With r2SCAN+rVV10//rev-vdW-DF2, we obtain for Co–CH3CH(CH3)NC(CH3)NC(CH3)CH3 bond cleavage, Co(CH3CH(CH3)NC(CH3)NC(CH3)CH3)* → Co* + CH3CH(CH3)NC(CH3)NC(CH3)CH3*, on Co/Si-terminated CoSi (100) (remark: this method puts whole depositions too far uphill; the energy of spin polarization is rev-vdW-DF2's; the slab's lower magnetic state isn't used) a reaction energy at infinite separation of the adsorbed species of 0.68 eV. Calculations on Ge grain-boundary diffusion in fcc Au along the Σ5 (310)[001] symmetric tilt boundary with r²SCAN (remark: this method missed its lab check) yield an energy barrier for migration along [001] of the pair formed by Ge on an Au site and an Au vacancy of 0.56 eV, an energy barrier for migration along [1-30] of the pair formed by Ge on an Au site and an Au vacancy of 0.56 eV, a Ge interstitial(cy) migration barrier along [001] of 0.43 eV and a Ge interstitial(cy) migration barrier along [1-30] of 0.83 eV. With TASK, we obtain for nitrogen substituting for oxygen near the interface of amorphous HfO2 on amorphous InGaZn4O7 (distance to interface 2 = 0.2 Å, in a-InGaZn4O7, nearest neighbors 2 × Hf, 1 × Zn) (remark: one site in one model; the glass itself may hold the carrier; the same calculation in HSE06 missed its lab check) a thermodynamic transition level ε(+1/0) relative to the valence band maximum of amorphous InGaZn4O7 of 1.42 eV and a thermodynamic transition level ε(0/-1) relative to the valence band maximum of amorphous InGaZn4O7 of 1.76 eV. With rev-vdW-DF2, we obtain for the reaction Sc(N(CH3)2)3* → Sc(N(CH3)2)2* + N(CH3)2* on Al/Sc-terminated Al3Sc(111) precovered with 3.4 CH3CH(CH2)CH3 per nm² (lateral cell area: 2.03 nm²) (remark: this method missed its lab check on clean surfaces' barriers; the saddle has no imaginary mode on a rigid slab; it binds differently on the clean surface) an ETS(covered) − ETS(clean), both relative to the gas phase of 2.63 eV. With r2SCAN+rVV10, we obtain for a surface Hf atom (bonded to 4 F and 4 O; 2.2 Å below the adsorbate-free surface's top heavy atom) beside intact adsorbed WF6 on fluorinated monoclinic HfO2(-111), with 18.3 F per nm² (coverage 0.76 per nm²) (remark: the surface is metastable, as it has a lower form; a bond of the surface opens) a shortest Hf-F bond distance of 1.89 Å, a max. Hf-F bond distance of 2.21 Å, a shortest Hf-O bond distance of 2.11 Å and a max. Hf-O bond distance of 2.43 Å. With LAK on r2SCAN geometries, we obtain for cubic BN (F-43m) with a 6.25% S fraction on the N sublattice (5.3×10²¹ cm⁻³) (non-SOC calculation, ordered array of neutral impurities, host at its undoped r2SCAN lattice constants) (remark: not checked against measurements) an avg. energy of the S d level in the CB (vs. VBM) of 7.85 eV, a minimum energy E_min of the S d-derived band in the CB (vs. VBM) of 7.59 eV, an upper limit of the conduction-band S d level above the valence band maximum (VBM) of 8.15 eV, a S d-level occupancy (level in the CB) of 0.0 % and a S weight (S d level in CB) of 34 %. With HSE06 on r2SCAN geometries, we obtain for substitutional Ni on the In site at the P-core undissociated 60° dislocation in InP in F-43m, cubic (Burgers vector 1/2⟨110⟩, line along ⟨110⟩, glide plane (111), core structure: glide set, with a 5/7 ring and a single period, one defect per 16.7 Å of line) (remark: not checked against measurements) a thermodynamically stable defect charge state at the core, EF at 63% of the band gap above the VBM of 1 e, a most stable charge state in the bulk with the Fermi level 63% of the way up the gap of -1 e and a charge transition level ε(0/-1) in the bulk, relative to the VBM of 0.23 eV. With TASK on r2SCAN geometries, we obtain for cubic In2O3 (Ia-3) doped with 1.9×10²¹ cm⁻³ Br (4.17% of the O sites) (non-SOC calculation, ordered array of neutral impurities, host at its undoped r2SCAN lattice constants) (remark: not checked against measurements) a band velocity at the Fermi surface normalized to the undoped band's (corrected for the dopant array's band folding) of 0.99, a Bloch spectral weight of the unfolded band at the Fermi level EF of 93 %, a Br character of the band at the Fermi surface of 2.2 % and a projected weight of the undoped band on the atom to be replaced, at the Fermi surface of 1.9 %. With HSE06-D3(BJ)//r2SCAN+rVV10 with a ωB97M-V cluster correction, we obtain for the etch step F(g) → F (on its neighbour Si), with the surface's C-Si parted (the first reaction of F• near the C-Si back bond of (*Si)3CF) on 4H-SiC(000-1), with one F on each top C atom (0.98 nm² cell) (remark: not checked against measurements; on the hexagonally stacked one of this polytype's two terraces) a reactant adsorption energy before reaction (negative means binding) of -0.02 eV. With PBE0-D3(BJ)//ωB97X-D3(BJ), we obtain for the gas-phase dissociative ionization e⁻ + MnCp(CO)2(NCMe) → MnCp(CO)(NCMe) + CO⁺ + 2 e⁻ (NCMe: acetonitrile) (remark: not checked against measurements; the double hybrid and the other functionals disagree; a ground state's spin is unsure) a 0 K thermochemical threshold energy of 15.58 eV. With rev-vdW-DF2, we obtain for the RhCl(PF3)/Rh(100) adsorption system a shortest Rh_ads–Rh_surf distance of 2.60 Å, a smallest bond length between Cl of the adsorbate and Rh of the surface of 2.36 Å, a Rh–Cl bond distance in the adsorbate of 2.36 Å, a Rh–P bond distance in the adsorbate of 2.16 Å and a F–P bond distance in the adsorbate of 1.58 Å. With r²SCAN, we obtain for an O atom (bonded to 2 Ga and 1 Zn; 2.84 Å from the defect) at interstitial H (charge -1; as a hydroxyl; nearest metals Ga at 2.5 Å, Ga at 2.7 Å, In at 2.7 Å, In at 2.7 Å and Zn at 2.8 Å) in amorphous 1:4:1 indium-gallium-zinc oxide (remark: not checked against measurements; a learned potential made the glass; metals trap two of the electrons, and in HSE06 such forms are almost never as stable as charge +1; includes a lasting rearrangement of the glass; without the cell's charged background, about 0.2 eV higher per unit of positive charge; with the core hole its sign may differ) an initial-state O 1s core-level binding energy shift relative to the O average in the defect-free film of 0.10 eV and an initial-state O 1s core-level binding energy shift relative to the same atom in the defect-free structure of -0.37 eV. Calculations on H-decorated O vacancy near the interface of amorphous HfO2 on amorphous Al2O3 (within non-crystalline Al2O3, 0.9 Å from interface no. 1) with HSE06 (remark: one site in one model; a lower structure may be missing; not checked against measurements) yield an E_bind (> 0 if bound) relative to interstitial H 4.6 Å into amorphous Al2O3, EF at mid-gap (a-HfO2) of 0.35 eV. Calculations on an O atom (bonded to 3 In and 1 Ga; 3.84 Å from the defect) at an O vacancy (charge 0; the missing O was bonded to 2 Ga and 1 Zn; nearest metals Ga at 1.5 Å, Ga at 1.7 Å, Zn at 2.1 Å, Ga at 3.2 Å and In at 3.5 Å) in amorphous In-Ga-Zn oxide (In:Ga:Zn = 10:1:1) with HSE06 on r2SCAN geometries (remark: such values missed their lab check; a learned potential made the glass; it may ionize in a larger cell; the sign means little, as η is near 1) yield an electric quadrupole coupling constant C_Q of the O-17 nucleus of -2.57 MHz. With r2SCAN on r2SCAN+rVV10 geometries, we obtain for intact adsorbed SiMe3Cl on bare (101) surface of anatase TiO2 (0.86 nm⁻² coverage) (remark: at best metastable, as a reacted form is lower) an adsorbate-induced vacuum level shift relative to the adsorbate-free surface of -0.80 eV. Calculations on dissolved Ti in Pd2Si in P-62m (rich limits set by the pure elements or spontaneous vacancies, ignoring other compounds) with PBEsol on r2SCAN geometries (remark: the same calculation in r2SCAN missed its lab check) yield an activation energy for Pd-vacancy-mediated diffusion at equilibrium under Pd-rich conditions, referenced to the most stable site of 4.81 eV and a Q (V_Pd mechanism, equilibrium, Si-rich, from the most stable site) of 1.99 eV. With r²SCAN, we obtain for an O atom (bonded to 3 In and 1 Zn; 2.66 Å from the defect) at an O vacancy holding one H (charge +1; as H on metal; the missing O was bonded to 3 In and 1 Zn; nearest metals In at 2.1 Å, In at 2.2 Å, Zn at 2.6 Å, In at 2.7 Å and Zn at 2.9 Å) in amorphous 3:1:1 indium-gallium-zinc oxide (remark: not checked against measurements; a learned potential made the glass; without the cell's charged background, about 0.2 eV higher per unit of positive charge; with the core hole its sign may differ) an initial-state O 1s core-level binding energy shift relative to the O average in the defect-free film of 0.46 eV and an initial-state O 1s core-level binding energy shift relative to the same atom in the defect-free structure of -0.07 eV. With r2SCAN+rVV10, we obtain for a 5-atom Mg cluster on bare MgO(100) (lowest form found, unreacted with the surface) (remark: this method missed its lab check; a larger cell may hold a lower, longer shape) an energy released per atom when isolated adatoms aggregate into the cluster (positive if exothermic) of 0.28 eV, a binding energy of one atom to the rest of the adsorbed cluster, relative to an isolated adatom (positive if bound) of 0.36 eV, a formation energy per atom with respect to bulk metal of 0.99 eV, an energy released per atom on forming the adsorbed cluster from free gas-phase atoms (positive if exothermic) of 0.83 eV and an E_frag (3 + 2 atoms, fragments adsorbed) of 0.90 eV. Calculations on Cl_i in a-In-Zn-O (In:Zn = 1:5) (at a site where it rests at charge -1 as a chloride ion, with Cl bonded to Zn at 2.44 Å, Zn at 2.57 Å, Zn at 2.76 Å, In at 2.76 Å, Fermi level at the conduction band minimum, against ½Cl2) with HISS (remark: a learned potential made the glass; not checked against measurements; one site in one model) yield a formation energy at charge -1 of -0.76 eV. Calculations on F⁻-assisted Ge–Si bond oxidation by H2O2 in water for the Ge(SiH3)2(OH)-SiH3 cluster model of SiGe (3 more explicit waters, c(etchant) = 1 mol/L, etchant preassembled, oxidation in multiple steps) with ωB97M-V/SMD//B3LYP-D4 (remark: this method missed its lab check; no saddle was found, so a constrained structure stands in for it) yield an electronic energy ΔE of the second TS (rupture of the Ge–Si bond) measured from the separated reactants of -24.5 kJ/mol and an electronic energy of transition state 3, in which Si-O forms and one H is transferred, measured from the separated reactants of -22.7 kJ/mol. Calculations on an O atom (bonded to 3 In; 2.39 Å from the defect) at interstitial H (charge -1; as H on metal; nearest metals In at 1.8 Å, In at 1.8 Å, Ga at 3.0 Å, Ga at 3.1 Å and In at 3.3 Å) in a-InGaO (In:Ga = 2:1) with r²SCAN (remark: not checked against measurements; a learned potential made the glass; usually not the lowest form at this charge; without the cell's charged background, about 0.2 eV higher per unit of positive charge; with the core hole its sign may differ) yield an initial-state O 1s core-level binding energy shift relative to the O average in the defect-free film of -0.35 eV and an initial-state O 1s core-level binding energy shift relative to the same atom in the defect-free structure of -0.32 eV. With r2SCAN ΔSCF on r2SCAN+rVV10 geometries, we obtain for a C atom (in a molecule with no bond to the surface; bonded to O and 2 C; one of 6 alike) of intact adsorbed Ir(acac)3 on hydroxylated α-Al2O3 (0001) facet with bridge-bonded OH at a surface concentration of 15.3/nm² (0.73 nm⁻² coverage) (remark: its lab check passed, but had no case like this) a C 1s core-level binding energy (CLBE, from the surface's pre-adsorption vacuum level, aligned to one measured peak) of 291.06 eV. With rev-vdW-DF2, we obtain for an ordered monolayer of the carboxylic acid C12H24O2 (R-COOH → RCOO* + ½ H2, R = undecyl) on bare Al(111) substrate (coverage 4.15 molecules nm⁻², 2 per surface cell) a n(gauche) for the tail bonds of 0 per cell, an average number of bonds anchoring the adsorbate to the surface of 2 per molecule and an avg. bond length, adsorbate O to substrate Al of 1.93 Å. Calculations on a free-standing (01-12) nanofilm (thickness 1.48 nm) of Al3Pt2 in P-3m1, trigonal (21-atomic-layer-thick film) with r²SCAN yield a relaxed interlayer distance between layers 1 and 2 from the top of 0.012 Å, a relaxed interlayer distance between layers 2 and 3 from the top of 0.311 Å and a relaxed interlayer distance between layers 3 and 4 from the top of 1.741 Å.